First-principles data

When CaMgSn<sub>2</sub>O<sub>6</sub> (R3) is calculated with LDA (VWN) (remark: doubtful: it includes the strain energy of another functional's geometry), the ΔH<sub>mix</sub> relative to CaSnO<sub>3</sub> (R-3) and MgSnO<sub>3</sub> (R-3) is 11.79 meV atom⁻¹.